| Compound | Case | Functional | Remark | Reaction barrier referenced to the separately adsorbed reactants [eV] |
|---|---|---|---|---|
| the reaction Ru(Me-amd)2(CO)2* + O* → Ru(Me-amd)2(CO)* + CO2* on Ru(0001) precovered with 7.5 O per nm² | 1.59 nm² cell, Me-amd: N,N'-dimethylacetamidinate | RPBE//rev-vdW-DF2 | the barrier may be far too high, as the path may not begin at the reactant's lowest pose; the barrier may be too low, as DFT didn't follow the whole path; DFT didn't follow the whole path | 1.77 |
| c-[CCCH2CH2CCHCH2CH2]* + O* → c-[CCCH2CH2CCCH2CH2]* + OH* on Ir(100) | - | rev-vdW-DF2 | this method missed its lab check | 1.12 |